Calculated properties

With r2SCAN+rVV10, we obtain for rs-SrO (16-f.u. supercell, 8 Sr replaced with Ba) (one SQS supercell relaxed to zero stress, P1 symmetry, pseudocubic a ≤ b ≤ c) (remark: this method missed its lab check) a soft-mode frequency along a of 96 cm-1, a soft-mode frequency along b of 129 cm-1, a soft-mode frequency along c of 129 cm-1, a soft-mode share of the ionic permittivity along a of 0.23, a soft-mode share of the ionic permittivity along b of 0.19 and a soft-mode share of the ionic permittivity along c of 0.22. Calculations on a regular aluminum–tin bond near the interface of amorphous Al2O3 on SnO(001) (0.7 Å into the SnO from interface 1, total charge 0, reaction: Al-Sn + HF → Al-F + H-Sn) with RPBE + transition-state theory with a kT/h prefactor (remark: one path at one site in one model; may include a change elsewhere in the stack; more than one step, with one saddle converged; the end differs between HSE06 and r2SCAN; not checked against measurements) yield a log10 of the zero-point-corrected reverse rate per second (at 125 °C) of -7.0 and a log10 of the zero-point-corrected reverse rate per second (at 400 °C) of 1.4. With r²SCAN, we obtain for Pd impurity at the coincidence interface of (110)-oriented Mo and (0001)-oriented Ru (solute replaces Mo, solute–interface distance 1.2 Å, concentration 1 atom per 1.05 nm², surface meshes matched 15:16, azimuthal rotation 24.7°, epitaxial strains in Ru of 3% and 0.9%) (remark: not checked against measurements; an idealized interface, with no sites tried inside the Ru) a segregation energy from a substitutional site in bulk Mo (negative if bound) of -0.48 eV. With HISS, we obtain for Fe replacing Ga, plus added H, near the interface of an amorphous SiO2 layer on amorphous InGaZnO4 (depth in a-InGaZnO4 = 2.6 Å, relative to interface 1) (remark: one site in one model; the glass itself may hold the carrier; not checked against measurements) a transition level above valence band of amorphous InGaZnO4 (+1/0) of 3.36 eV. Calculations on the etch step (*Ge)GeBr3 + HCl(g) → *GeH + GeBr3Cl(g) (HCl breaking the last Ge-Ge back bond) on H-covered Ge(111) with one adatom bound to each topmost Ge (A_cell = 1.25 nm²) with r2SCAN+rVV10 (remark: not checked against measurements) yield an adsorption energy before reaction (negative if bound) of -0.25 eV, a reaction energy (from the separated reactants to the separated products) of 0.42 eV, a reaction energy (from the separated reactants to the adsorbed products, before desorption) of 0.09 eV and a desorption energy of the gaseous product of 0.33 eV. With RPBE//rev-vdW-DF2, we obtain for the reaction Ni(dmap)2* → Ni(CH3N(CH3)CH2C(CH3)O)(dmap)* + H* on Ni/Si-terminated NiSi(111) precovered with 5.2 Cl per nm² (1.54 nm² cell, dmap: 1-dimethylamino-2-propoxide) (remark: the layer rearranges into a higher form than its reference, and a lower one may exist; the search may have missed a lower arrangement of the layer) an energy of the transition state relative to the gas-phase reactant of 1.85 eV. With PW6B95-D3(BJ)//ωB97X-D3(BJ), we obtain for the product complex of the gas-phase ligand exchange Ta(CH3O)5 + AlCl3 → Ta(CH3O)4Cl + Al(CH3O)Cl2 (singlet) (remark: not checked against measurements) an enthalpy at 298 K relative to the separated reactants of -253.4 kJ/mol. Calculations on W on Hf's site next to interstitial H in HfZrO4 (space group Pc) (polar orthorhombic phase, Hf and Zr in alternate (001) planes, charge +1, C1 symmetry) with PBEsol at r2SCAN's lattice yield a bond length H-O (at the defect) of 0.992 Å and a distance H···O (to the nearest acceptor that the defect's H faces) of 1.979 Å. With r²SCAN, we obtain for a Ga atom (bonded to 4 O; 3.71 Å from the defect) at an O vacancy holding one H (charge -1; as H on metal; the missing O was bonded to 1 In, 1 Ga and 1 Zn; nearest metals Zn at 1.7 Å, In at 2.0 Å, Ga at 2.6 Å, Ga at 3.4 Å and Ga at 3.6 Å) in amorphous InGaZnO4 quenched at 3 K/ps (remark: not checked against measurements; a learned potential made the glass; metals trap two of the electrons, and in HSE06 such forms are almost never as stable as charge +1; without the cell's charged background, about 0.2 eV higher per unit of positive charge; with the core hole its sign may differ) an initial-state Ga 1s binding-energy shift (relative to its element's mean in the defect-free film) of 0.15 eV and an initial-state Ga 1s binding-energy shift (relative to the same atom without the defect) of -0.02 eV. With PBE0-D3(BJ)//ωB97X-D3(BJ), we obtain for the gas-phase dissociative ionization e⁻ + Ru(CO)2(tBu-dad) → Ru(CO)(tBu-dad)⁺ (rearranged) + CO + 2 e⁻ (tBu-dad: 1,4-di-tert-butyl-1,4-diazabutadiene) (remark: not checked against measurements; a ground state's spin is unsure) a thermochemical threshold energy at 0 K of 8.02 eV. With r2SCAN on HSE06 geometries, we obtain for the nitrogen-zirconium pair (N(O)–Zr(La)) in hexagonal La2O3 (space group #164) (charge +1, spin 1/2, on the O site with 6 La at a mean 2.73 Å, about C1 symmetry, nucleus: O with 1 Zr at 2.13 Å and 3 La at 2.46 to 2.58 Å, 2.65 Å from the atom with the most spin) (remark: this charge is never the stable one) a quadrupole coupling eQVzz/h of ¹⁷O of -1.11 MHz and a net spin on the atom (in its Voronoi cell) of 0.079 electrons. Calculations on the nitrogen-strontium pair (N(O)–Sr(Zr)) in baddeleyite (ZrO2) (charge +2, spin 1/2, on the O site with 3 Zr at a mean 2.09 Å, about C1 symmetry, nucleus: O with 1 N at 1.34 Å and 3 Zr at 2.29 to 2.61 Å, 1.34 Å from the atom with the most spin) with HSE yield a net p spin on the atom (in its PAW sphere) of 0.137 electrons. Calculations on a single Sc dopant replacing a host atom 2.2 Å under the Ti(0001) surface with r2SCAN+rVV10 on rescaled rev-vdW-DF2 geometries (remark: the same calculation in rev-vdW-DF2 missed its lab check on pure metals; magnetic, but relaxed without spin) yield a substitution energy (Sc taken from solid Sc, Ti returned to solid Ti) of 0.38 eV and a segregation energy (from the like site 4.5 Å deep, negative if this site is favored) of 0.13 eV. Calculations on C_i near SiO2/4H-SiC on the polar (0001) and (0001̄) faces (model 3) (4.9 Å into the amorphous SiO2 from interface 1, the Si face, (0001), of 4H-SiC against SiO2, bonded to 1 O + 1 Si at charge +2, bonded to 1 O + 2 Si at charge -1, Fermi level at the VBM of 4H-SiC, against graphite) with HSE (remark: one site in one model; includes a wider rearrangement of the stack; the defect moves or rebonds away from this site; not converged with the cell's size; its depth differs with its charge; not checked against measurements) yield a formation energy (charge +2) of 4.13 eV. Calculations on the aqueous cleavage of the Sn-O bond of Sn(OH)3-OGa(OH)2(H2O) (a cluster model of an oxide of In, Ga, Zn or Sn, such as IGZO or ITO) by water (3 further explicit waters, in pure water, hydrolysis) with PBE0-D3(BJ)/SMD//B3LYP-D4 (remark: this method missed its lab check; includes the metal's uptake of water; the metal may hold too few waters; forms with a further bridge, which can be much lower, were left out) yield a Gibbs energy of the product complex relative to the separated reactants (25 °C) of -48.8 kJ/mol. Calculations on the reaction O-SiH2(NEt2)* + O → O-SiH2(NEtCHMe)* + OH (hydrogen abstraction by a radical; following O-H* + SiH2(NEt2)2 → O-SiH2(NEt2)* + HNEt2; the grafted Si is bonded to one O of the surface) on low-cristobalite SiO2(101) carrying 4.9 single (Q³) SiOH groups per 100 Å² (A_cell = 1.63 nm²) with r2SCAN+rVV10 yield a zero-point correction to the reaction energy (from the separated reactants to the separated products) of -0.14 eV. Calculations on oxygen vacancy near the a-Al2O3/a-SiO2 interface (6.1 Å into the amorphous SiO2 from interface 1, total charge 0, reaction: among the atoms of Si-Si + HF, a step that breaks F-H and forms Si-H and Si-F) with HSE (remark: one path at one site in one model; a more direct path may be much lower; may include a change elsewhere in the stack; the reactants have a lower arrangement; not checked against measurements) yield a forward barrier of 0.02 eV. Calculations on an O atom (bonded to 1 In and 2 Zn; 2.68 Å from the defect) at an O vacancy holding one H (charge -1; as H on metal; the missing O was bonded to 2 In and 2 Zn; nearest metals In at 1.7 Å, In at 2.1 Å, Zn at 2.3 Å, Zn at 2.3 Å and In at 3.2 Å) in amorphous In-Ga-Zn oxide (In:Ga:Zn = 4:2:3) with HSE06 on r2SCAN geometries (remark: such values missed their lab check; a learned potential made the glass; metals trap two of the electrons, and in HSE06 such forms are almost never as stable as charge +1) yield a quadrupole coupling C_Q of ¹⁷O of 4.72 MHz. Calculations on substitutional vanadium on the boron site in BN (space group #216) (total spin moment of 2 μB in the 0 charge state and 3 μB in the -1 charge state) with r²SCAN yield a mass-weighted displacement ΔQ between the charge states (0/-1) of 0.73 amu^½ Å and a largest displacement of an atom between the charge states (0/-1) of 0.09 Å. With r²SCAN, we obtain for flat-constrained layered hexagonal AlN with 8.33% As substitution on the anion sublattice (relaxed lattice, Al48N44As4 simulation cell) (remark: not checked against measurements) a lattice constant a of 3.451 Å and a lattice constant c of 4.081 Å. With r2SCAN+rVV10 on rev-vdW-DF2 geometries, we obtain for an ordered monolayer of the thiol C6H6S (R-SH → RS* + H*, R = phenyl, H* on a surface anion) on bare tetragonal SrTiO3(001), TiO2-ended (remark: not checked against measurements; a small difference, which magnifies errors; at one density or more, not every molecule is bonded to the surface; at one density or more, protons moved, so the layer isn't quite the equation's product) a reaction energy per added molecule (on going from 3.30 to 4.95 per nm², negative if favourable) of -0.6 eV. Calculations on a Nb atom (bonded to 5 O, and to O of the surface) of intact adsorbed Nb(OEt)5 on surface-hydroxylated (0001) α-Al2O3 (areal density of bridging OH = 15.3 nm⁻²) (areal coverage of 0.73 per square nanometer) with r2SCAN on r2SCAN+rVV10 geometries yield a Bader charge of Nb (ground state) of 2.84 e. With r2SCAN ΔSCF on r2SCAN+rVV10 geometries, we obtain for a Br atom (bonded to Ta of the surface; one of 2 alike) of reacted Br2 (split into 2 × Br (on Ta)) on clean, distorted cubic TaN(100) surface (areal coverage of 0.65 per square nanometer) (remark: its lab check passed, but had no case like this; the thin slab distorts; the surface is metastable, as it has a lower form; the slab is probably too thin, so it may be 0.4 eV off; other products may be lower) a core-level Br 3d5/2 binding energy (from the Fermi level, calibrated to one measured line) of 68.71 eV. Calculations on an isolated W adatom on the bare NiAl(110) surface (unreacted with the surface) with RPBE (remark: the same calculation in r2SCAN+rVV10 missed its lab check) yield a binding energy against the free atom (positive if bound) of 3.73 eV.